Computed values

scheelite-type MoBaO4 (I4_1/a, No. 88), ion: Cu, by: interstitial, directions: 1 by a search for hops corrected in HSE06 (with a learned potential, which alone relaxed some or all structures) -> copper interstitial migration energy along the most favorable pathway (HSE06) 0.562 eV
ilmenite-type SnMnO3 by a search for hops corrected in HSE06 (with a learned potential, which alone relaxed some or all structures) (remark: here with no correction for the supercell's size) -> copper interstitial migration energy along the most favorable pathway (HSE06) 0.707 eV
Hf3ZrC2 (R-3m) by r2SCAN -> enthalpy of formation -0.74 eV per atom
Zn3Sr2As2O2 (I4/mmm, No. 139) by r2SCAN with spin-orbit coupling -> r2SCAN+SOC band gap 0.96 eV
Tb5Ge3C (P6_3/mcm, No. 193) by r2SCAN -> density ρ 8.31 g/cm3, energy above the convex hull of competing phases 32 meV atom⁻¹, total DOS at the Fermi energy 0.76 per eV per atom
Zr5Ti7O24 (Pc) by HSE06 -> computed VBM–CBM gap 4.89 eV
PdCuKSe5 (P2_1/m, No. 11) by r2SCAN -> density ρ 5.03 g/cm3, energy above the convex hull of competing phases -18 meV atom⁻¹, cohesive energy (E_coh) 3.18 eV per atom
Be7AgMg8Si16P32 (I-4, No. 82) by r2SCAN -> density ρ 2.47 g/cm3, energy above the convex hull of competing phases 61 meV atom⁻¹, cohesive energy (E_coh) 3.94 eV per atom
(10-17) Nb2Ti2C3 surface (R-3m, No. 166) by the study of adsorption in HSE06+D4 (starting from r2SCAN's structures) -> HSE06+D4 adsorption energy of hydrogen -1.76 eV
Al2Nb3O (P4_132, No. 213) by r2SCAN -> density ρ 6.64 g/cm3, cohesive energy (E_coh) 5.85 eV per atom, total DOS at the Fermi energy 0.48 per eV per atom
NdIn3Al8Sb12 (P1), (001) surface by r2SCAN -> E_surf 0.63 J m-2
ordered inverse spinel TiMn2O4 by HSE06 -> site magnetic moment (max.) 4.20 Bohr magnetons, magnetization 0.00 T, E(lowest non-FM order) − E(FM) -51 meV per magnetic atom [observed: ordered moment = 4.9 μB (α, for Mn, Mn I site, neutron diffraction); TiMn2O4 (β, Fd-3m): saturation moment per atom = 0.071 μB]